crystal, symmetry, system, theory, average transverse strain [%]
ordered Sc₀.₆In₀.₂Al₀.₂N, R3m, uniaxial strain ε = -2% along [11̄00], DFT-PBE, 0.501
TaMoS₂Se₂, P6̄m2, uniaxial strain ε = -1.5% along [11̄00], PBE+D3(BJ), 0.285
Mo2SeTe3, P3m1, +0.8% uniaxial strain along [0001], rev-vdW-DF2, -0.053
MoReS3Se, P3m1, -1.5% uniaxial strain along [1-100], PBE+D3(BJ), 0.337